Calculated properties

When Rh4ZrLa2As3 [P-4m2] is calculated with r2SCAN meta-GGA, the resistivity × MFP, worst axis is 42.0 ×10⁻¹⁶ Ω m². When Zn4NiY5 [P4/mmm] is calculated with r2SCAN meta-GGA, the resistivity × MFP, worst axis is 19.6 ×10⁻¹⁶ Ω m². When ZrMn2Ni9 [P4/mmm] is calculated with r2SCAN meta-GGA, the resistivity × MFP, worst axis is 22.0 ×10⁻¹⁶ Ω m² and the current spin polarisation P is 28 %. We ran r2SCAN meta-GGA on Ga4Rh5La2 [Fmmm] and found that its resistivity × MFP, worst axis is 48.5 ×10⁻¹⁶ Ω m². We ran r2SCAN meta-GGA on Ce2Fe12P7 [P-6] and found that its resistivity × MFP, worst axis is 264 ×10⁻¹⁶ Ω m² and its current spin polarisation P is 1 %. When V3O2Te4 [C2/m] is calculated with r²SCAN+rVV10, the resistivity × MFP, worst axis is 181 ×10⁻¹⁶ Ω m² and the current spin polarisation P is -73 %. When CuAgTl2Cl6 [I4/mmm] is calculated with r²SCAN+U+rVV10, the resistivity × MFP, worst axis is 81.7 ×10⁻¹⁶ Ω m². We ran r2SCAN meta-GGA on PtMg3Y [P21/m] and found that its resistivity × MFP, worst axis is 23.2 ×10⁻¹⁶ Ω m². When Al14Co3Y2 [P63/mmc] is calculated with r2SCAN meta-GGA, the resistivity × MFP, worst axis is 47.1 ×10⁻¹⁶ Ω m². We ran r2SCAN meta-GGA on PdMo4Zr9 [P63/mmc] and found that its resistivity × MFP, worst axis is 23.6 ×10⁻¹⁶ Ω m². When In6Co4Ca [I-42m] is calculated with r2SCAN meta-GGA, the resistivity × MFP, worst axis is 575 ×10⁻¹⁶ Ω m². When AlGa2Pt5 [Pbam] is calculated with r2SCAN meta-GGA, the resistivity × MFP, worst axis is 25.0 ×10⁻¹⁶ Ω m². We ran r2SCAN meta-GGA on Zn2Ti3Hf [P4mm] and found that its resistivity × MFP, worst axis is 17.8 ×10⁻¹⁶ Ω m². We ran r2SCAN meta-GGA on Cu10LaSr [Pmmm] and found that its resistivity × MFP, worst axis is 18.7 ×10⁻¹⁶ Ω m². When Mo3Nb3B4 [Amm2] is calculated with r2SCAN meta-GGA, the resistivity × MFP, worst axis is 16.3 ×10⁻¹⁶ Ω m². When Fe8Mn4GeSi3 [R-3m] is calculated with r2SCAN meta-GGA, the resistivity × MFP, worst axis is 204 ×10⁻¹⁶ Ω m².